{"compound": "CeAc2CuS5", "space_group": "Cmc21", "method": "DFT (r2SCAN)", "calculated band gap [eV]": 0.00}
{"compound": "Ce2GdPb3Pt3", "space_group": "Amm2", "method": "DFT (r2SCAN)", "sizes of spin moments (with spin-orbit coupling, Ce) [μB]": 0.90, "sizes of spin moments (with spin-orbit coupling, Gd) [μB]": 7.05, "net spin moment (with spin-orbit coupling) [μB per formula unit]": 9.10}
{"compound": "GaO4P", "space_group": "P21", "method": "r2SCAN shifted to the HSE06 gap", "onset of direct absorption at 1 per μm [eV]": 7.60, "calculated onset above band gap [eV]": 0.94, "onset of direct absorption at 10 per μm [eV]": 8.17, "direct absorption at 589 nm [per μm]": 0.00, "efficiency of an ideal solar cell 0.5 μm thick by direct absorption [%]": 0.0}
{"compound": "La2NiAg", "space_group": "P21/m", "method": "DFT (r2SCAN)", "electrons per atom (filled shells, La 5d)": 2.3, "band centre from the Fermi level (filled shells, La 5d) [eV]": -1.73, "electrons per atom (filled shells, La 4f)": 0.2, "band centre from the Fermi level (filled shells, La 4f) [eV]": -1.49, "electrons per atom (filled shells, Ni 3d)": 8.8, "band centre from the Fermi level (filled shells, Ni 3d) [eV]": -1.88}
{"compound": "Ba2CuLi7N4", "space_group": "Imm2", "method": "r2SCAN shifted to the HSE06 gap", "refractive index at 589 nm (along a)": 2.51, "refractive index at 589 nm (along b)": 2.58, "refractive index at 589 nm (along c)": 2.99}
{"compound": "Ca2PdAu6", "space_group": "P-3m1", "method": "DFT (r2SCAN)", "nearest neighbours (Pd–Au) [Å]": 2.71, "nearest neighbours (Ca–Au) [Å]": 3.11}
{"compound": "BKO8P2Zn", "space_group": "C2/c", "method": "DFT (r2SCAN)", "r2SCAN gap without the coupling [eV]": 5.56}
{"compound": "Sr4Bi2S", "space_group": "I4/mmm", "method": "hybrid DFT (HSE06)", "calculated least direct gap [eV]": 0.88, "calculated band gap with spin-orbit coupling [eV]": 0.41, "calculated least direct gap with spin-orbit coupling [eV]": 0.41}
{"compound": "AlTaY", "space_group": "P4/nmm", "method": "DFT (r2SCAN)", "states at the Fermi level [per eV per atom]": 0.49}
{"compound": "Ba3In4Sc", "space_group": "P4/mmm", "method": "DFT (r2SCAN)", "energy of formation [eV per atom]": -0.49}
{"compound": "Ga2Pd9Pt", "space_group": "P4/mmm", "method": "DFT (r2SCAN)", "states at the Fermi level per eV per atom of its element (Pd 4d)": 0.96, "states at the Fermi level per eV per atom of its element (Pt 5d)": 1.12, "states at the Fermi level per eV per atom of its element (Ga 4s)": 0.11, "states at the Fermi level per eV per atom of its element (Ga 4p)": 0.10}
{"compound": "Cl6CoMnTl2", "space_group": "P-1", "method": "r2SCAN+U", "field gradient Vzz (Mn) [×10²¹ V/m²]": 0.38, "field gradient's asymmetry (Mn)": 0.05, "quadrupole coupling size (Mn) [MHz]": 3.01, "highest NQR line (Mn) [MHz]": 0.902}
{"compound": "ZrTiCu", "space_group": "I4mm", "method": "DFT (r2SCAN)", "resistivity times mean free path along worst axis [×10⁻¹⁶ Ω m²]": 26.9}
{"compound": "Li2Pb(OH)6", "space_group": "P21/c", "method": "DFT (r2SCAN)", "energy of formation [eV per atom]": -1.29}
{"compound": "C10H11N3O2", "space_group": "P-1", "method": "r2SCAN+rVV10", "electrons per atom (filled shells, N 2p)": 3.0, "band centre from the valence band top (filled shells, N 2p) [eV]": -5.28}
{"compound": "Al2AuCuO4", "space_group": "P-6m2", "method": "r2SCAN + SOC", "valence spin splitting [meV]": 0.00, "conduction spin splitting [meV]": 0.00}